First-principles data

## reaction Mo(CH2CHCH2)Cp(CO)2(g) + 4 N2H4(g) → Mo(s) + 8 HCN(g) + 2 CO(g) + 9 H2(g)
ωB97M-V with measured sublimation enthalpies results
remark: this method missed its lab check
reaction enthalpy at 298 K: 6.83 eV

## reaction Rh(acac)3(g) + 3/2 Si2H6(g) → Rh(s) + 3 SiH3OC(CH3)(CHC(CH3)(O))(g), acac: acetylacetonate
ωB97M-V with measured sublimation enthalpies results
remark: this method missed its lab check
reaction enthalpy at 298 K: -2.33 eV

## the reaction Ir(C2H4)2Cp(g) + 5/4 CH3OH(g) → Ir(s) + 9/2 C2H4(g) + 5/4 CO(g)
ωB97M(2) with measured sublimation enthalpies results
remark: the same calculation in ωB97M-V missed its lab check
reaction enthalpy at 298 K: 2.09 eV

## overall ALD reaction Ru(PF3)5(g) + 15 CH3CH2OH(g) → Ru(s) + 15 CH3CHO(g) + 5 PH3(g) + 15 HF(g)
ωB97M-V with measured sublimation enthalpies results
remark: this method missed its lab check
reaction enthalpy at 298 K: 20.91 eV